First-principles data

When In for Si in plane 3 (site 1, with 2 Ge and 2 Si as neighbours) at a contact of amorphous Ti0.50(Si,Ge)0.50 on Si0.5Ge0.5, sample 9 is calculated with DFT (r2SCAN), the volume added by the dopant is 6.10 Å³, the energy left once the dopant is taken out is 0.0017 eV and the volume change left once the dopant is taken out, in size is 0.64 Å³. When Se for Si in the film (site 1, with 3 Ti and 3 Si as neighbours) at a contact of amorphous Ti0.50Si0.50 on Si, sample 13 is calculated with DFT (r2SCAN), the volume added by the dopant is -1.35 Å³, the energy left once the dopant is taken out is 0.00089 eV and the volume change left once the dopant is taken out, in size is 0.23 Å³. When the In-on-Si defect in atomic layer 3 (site 3, next to 4 Si atoms) of the Si/amorphous Ti$_{0.50}$Si$_{0.50}$ junction, sample 7 is calculated with DFT (r2SCAN), the volume added by the dopant is 4.38 Å³, the energy left once the dopant is taken out is 0.00057 eV and the volume change left once the dopant is taken out, in size is 0.20 Å³. We ran DFT (r2SCAN) on the B-on-Si defect in atomic layer 5 (site 1, next to 4 Si atoms) of the Si/amorphous Ti$_{0.50}$Si$_{0.50}$ junction, sample 13 and found that its volume added by the dopant is -12.1 Å³, its energy left once the dopant is taken out is 0.0020 eV and its volume change left once the dopant is taken out, in size is 0.53 Å³. We ran DFT (r2SCAN) on Al for Ge in plane 5 (site 3, with 3 Ge and 1 Si as neighbours) at a contact of amorphous Ti0.50(Si,Ge)0.50 on Si0.5Ge0.5, sample 9 and found that its volume added by the dopant is -2.25 Å³, its energy left once the dopant is taken out is 0.00082 eV and its volume change left once the dopant is taken out, in size is 0.32 Å³. When Ga for Si in the film (site 1, with 4 Si as neighbours) at a contact of amorphous Ti0.33Si0.67 on Si, sample 4 is calculated with DFT (r2SCAN), the volume added by the dopant is 3.60 Å³, the energy left once the dopant is taken out is 0.0021 eV and the volume change left once the dopant is taken out, in size is 0.20 Å³. We ran DFT (r2SCAN) on antimony replacing silicon at site 6, surrounded by 4 Ti, 1 Ge and 1 Si, in an amorphous Ti$_{0.50}$(Si,Ge)0.50 film contacting Si$_{0.5}$Ge$_{0.5}$ (sample 12) and found that its volume added by the dopant is 10.5 Å³, its energy left once the dopant is taken out is 0.00076 eV and its volume change left once the dopant is taken out, in size is 0.055 Å³.